{"compound": "rutile SnO2", "system": "gold-on-tin substitution, spin magnetic moments of 1 and 2 μB in charge states 0 and -1, respectively", "method": "HSE06", "remark": "the spin is unsure; from an extrapolated curve; such barriers missed their lab check, and real ones can be far lower", "classical capture barrier from the configuration-coordinate curves (hole capture at charge -1) [eV]": 0.76}